## YCo2AlC (space group #63), Hf_Y center, 1 out of 6
r2SCAN+SOC results
energy of substitution: 0.4 eV

## Y3Sn7 (space group #65)
SevenNet-0 (machine-learned potential) results
heat of formation: -0.6 eV per atom

## Cs2TlAs (space group Amm2), (010) surface, 5.6 Å film
r²SCAN results
calculated band gap: 0.8 eV

## cubic perovskite strontium ferrate(IV) (space group #221), Nb_Sr center, 1 out of 8
r²SCAN results
a-axis length: 3.856 Å
doped-site bond distance d_avg, averaged over the 12 nearest neighbours: 2.517 Å
atomic volume change ΔΩ/Ω0: 2.347 %

## MgCdSSe (space group #6), (010) face, 6.2 Å thick film
r²SCAN results
surface energy σ: 0.5 J m-2

## MoNi2, thin (001)-oriented layer, ~8 Å thick ({0001} of the parent hexagonal lattice), outermost Ni replaced by Pt
GGA-PBEsol results
average nearest-neighbor distance: 2.531 Å
geometric thickness (center to center of the outermost atoms): 6.589 Å
nearest-neighbour separation between a substitutional atom and the host film: 2.549 Å

## Ba4Pd3 (space group #220)
HISS results
density of electronic states g(E) within roughly 0.4 eV on either side of the Fermi level: 0.485 states/eV per atom

## Pb3Sn2Se5 (space group #166), (11-20) face, 4.3 Å thick film
HSE results
calculated lowest direct band-gap energy E_dir: 1.867 eV